DFT results

## Rb$_{2}$Na$_{2}$P$_{2}$Se$_{6}$ (C2/m, no. 12)
r2SCAN+rVV10 results
nearest neighbours (P–Se): 2.19 Å
nearest neighbours (Na–Se): 2.99 Å
nearest neighbours (Rb–Se): 3.41 Å

## CaNi$_{2}$O$_{4}$ (P2/c, no. 13)
r2SCAN+U results
elastic constant (C44): 40.1 GPa
elastic constant (C55): 29.8 GPa
elastic constant (C66): 86.1 GPa
elastic constant (C15): 3.3 GPa
elastic constant (C25): 2.8 GPa
elastic constant (C35): 6.3 GPa

## SrLaAu$_{3}$ (Cmcm, no. 63)
r2SCAN results
quadrupole coupling size (La): 14.2 MHz
highest NQR line (La): 2.90 MHz

## KFeAlH6 (P312)
r2SCAN results
bulk modulus: 48 GPa

## Sc4BiAsTe2 (P2/m)
r2SCAN results
states at the Fermi level per eV per atom of its element (Te 5p): 0.077

## Na$_{2}$BaV$_{2}$O$_{7}$ (R32, no. 155)
r2SCAN results
formation energy: -2.62 eV per atom

## Ti$_{3}$Mo$_{2}$Pd (P4/mmm, no. 123)
r2SCAN results
states at the Fermi level: 0.96 per eV per atom

## CdPd$_{2}$(PO$_{4}$)$_{2}$ (Fddd, no. 70)
r2SCAN results
nearest neighbours (P–O): 1.54 Å
nearest neighbours (Pd–O): 2.01 Å
nearest neighbours (Cd–O): 2.33 Å

## CaMoRuP$_{2}$ (I$\bar{4}$m2, no. 119)
r2SCAN results
states at the Fermi level: 0.50 per eV per atom

## EuClF (P4/nmm)
r2SCAN results
electron effective mass: 0.52 electron masses

## Cs$_{3}$H$_{2}$I (P$\bar{3}$m1, no. 164)
r2SCAN+rVV10 results
field gradient Vzz (H): -0.023 ×10²¹ V/m²
field gradient's asymmetry (H): 0.00
quadrupole coupling size (H): 0.0016 MHz
highest NQR line (H): 0.0012 MHz
field gradient Vzz (I): 6.62 ×10²¹ V/m²
field gradient's asymmetry (I): 0.00

## Ca$_{2}$ScZrO$_{6}$ (P2$_{1}$/c, no. 14)
r2SCAN results
shear modulus: 58.9 GPa
Young's modulus: 156 GPa
Poisson ratio: 0.32
density: 4.06 g/cm³
hydrostatic bulk modulus: 146 GPa
universal anisotropy index: 0.30

## Hg$_{2}$Mo$_{2}$TeO$_{9}$ (P2$_{1}$/c, no. 14)
r2SCAN results
mean Bader basin volume (Hg): 23.2 Å³
mean Bader basin volume (Mo): 9.3 Å³
mean Bader basin volume (Te): 17.6 Å³
mean Bader basin volume (O): 14.3 Å³

## La15In4Ga (P4/mmm)
r2SCAN results
nearest neighbours (La–Ga): 3.49 Å
nearest neighbours (La–La): 3.49 Å
nearest neighbours (La–In): 3.57 Å

## half-Heusler MnRhSb
r2SCAN results
electrons per atom (filled shells, Sb 5p): 3.6
band centre from the Fermi level (filled shells, Sb 5p): -3.64 eV

## Sr$_{2}$Pt$_{3}$SnGe$_{4}$ (P$\bar{4}$m2, no. 115)
r2SCAN results
permittivity at 633 nm (ε1): -2.7
permittivity at 633 nm (ε2): 16

## TlAg$_{2}$F$_{6}$ (P2$_{1}$/c, no. 14)
r2SCAN results
mean Bader basin volume (Tl): 15.8 Å³
mean Bader basin volume (Ag): 17.8 Å³
mean Bader basin volume (F): 15.7 Å³

## Al$_{2}$CrS$_{4}$ (Imma, no. 74)
r2SCAN results
elastic constant (C44): 56.0 GPa
elastic constant (C55): 51.6 GPa
elastic constant (C66): 28.0 GPa

## dysprosium bromide (C2/m, no. 12)
r2SCAN+rVV10 results
hole density of states mass: 2.8 m_e
effective density of valence states at 300 K: 1.2e+20 per cm³
distance to the next valence band: 0.13 eV

## K$_{3}$OsH$_{7}$ (Fmm2, no. 42)
HSE06 results
calculated band gap: 4.03 eV

## La$_{3}$Zr$_{7}$Ir$_{4}$ (C2/m, no. 12)
r2SCAN results
mean Bader charge (La): 1.20 e
mean Bader charge (Zr): 1.00 e
mean Bader charge (Ir): -2.64 e

## C$_{13}$H$_{16}$O$_{2}$ (P2$_{1}$, no. 4)
r2SCAN+rVV10 results
formation energy: -0.18 eV per atom

## BaMn2Ge2 (I4/mmm)
r2SCAN results
states at the Fermi level: 0.18 per eV per atom

## Mg3NiAg2 (P4/mmm)
r2SCAN results
magnetic moment: 0.00 μB per atom

## bismuthyl nitrate (Pcca, no. 54)
r2SCAN+rVV10 results
formation energy: -0.81 eV per atom

## NbRuRhSn (I$\bar{4}$m2, no. 119)
r2SCAN results
interband ε2 (0.5 eV): 45
interband ε2 (0.75 eV): 30
interband ε2 (1 eV): 21
interband ε2 (1.25 eV): 29
interband ε2 (1.5 eV): 26
interband ε2 (2 eV): 28

## Cs$_{2}$CePmSe$_{4}$ (P2/m, no. 10)
r2SCAN+rVV10 results
electron mass (along b): 0.58 m_e
electron mass (at 17° from a): 0.61 m_e
electron mass (at 17° from the normal to the ab plane): 0.68 m_e

## RbTiF4 (Cmcm)
HSE06 results
calculated least direct gap: 3.45 eV

## Sc$_{2}$RhPd (Fm$\bar{3}$m, no. 225)
r2SCAN results
states at the Fermi level: 0.53 per eV per atom

## Pr2Tl (Pmmn)
r2SCAN results
elastic constant (C11): 77.6 GPa
elastic constant (C12): 22.3 GPa
elastic constant (C13): 48.3 GPa
elastic constant (C22): 83.0 GPa
elastic constant (C23): 25.0 GPa
elastic constant (C33): 84.5 GPa

## TaRu$_{2}$Au (P4/mmm, no. 123)
r2SCAN results
colour CIELAB (L*): 83
colour CIELAB (a*): -2
colour CIELAB (b*): -1
colour CIELAB (C*): 2

## Zr3NiSi2 (Pnma)
r2SCAN results
colour CIELAB (L*): 75
colour CIELAB (a*): 3
colour CIELAB (b*): 3
colour CIELAB (C*): 4